Computed values

According to HSE03, lead replacing bismuth (Pb_Bi) (site 1 of 2) in a sheet of Bi2InSbTe6 (1/4 substitution) (remark: doubtful) has a WF of 5.25 eV.
At the DFT (PBEsol) level, the CuNi3Sn2 (001) surface (Immm, No. 71) (thickness t = 6.4 Å) shows a WF of 4.37 eV.
At the DFT (PBEsol) level, the cubic sodium bismuthide (110) surface (thickness t = 8.1 Å) shows a WF of 3.54 eV.
According to PBE+D3, the Zn2Al3 (010) surface (Immm, No. 71) (thickness t = 7.1 Å) has a WF of 3.93 eV.